| Crystal | Space group | System | Functional | Remark | Result |
|---|---|---|---|---|---|
| HfAuIn intermetallic | No. 139 | - | SG4 | - | mean density of states in a window of roughly ±0.4 eV centred on EF 0.345 states/eV per atom |
| Ni2AuIn2 intermetallic | No. 127 | - | vdW-DF3-opt2 | - | calculated band-gap energy 0.00 eV |
| TaNi4Ga intermetallic | No. 12 | (100)-oriented surface, 6.4-Å-thick slab | DFT (r2SCAN) | - | mean density of states in a window of roughly ±0.2 eV centred on EF 0.613 states/eV per atom |
| Br1 Cr1 Se1 | No. 156 | sheet, N = 3 layers | rMS-RPBEl | doubtful | CBM depth below vacuum 3.88 eV |
| LaScGa6 intermetallic | No. 123 | substitutional germanium impurity at the gallium site (next to 8 Ga, 2 La and 2 Sc), site fraction 1/24 | BEEF-vdW | - | mean density of states in a window of roughly ±0.4 eV centred on EF 0.460 states/eV per atom |
| SrMgIrO6 | P312 | (11-20) surface, 5.2 Å film | DFT (r2SCAN) | - | mean density of states in a window of roughly ±0.2 eV centred on EF 0.425 states/eV per atom |
| La5Pb3Sb (lanthanum lead antimonide) | No. 193 | neutral lead vacancy, pure-element reservoirs, 36-atom supercell | DFT-PBEsol | - | ΔEf 2.34 eV |
| IrCu intermetallic | - | (110) film, t_film ≈ 8 Å, surface ∥ parent {110}_tet | hybrid DFT (HSE06) | - | calculated band-gap energy 0.00 eV |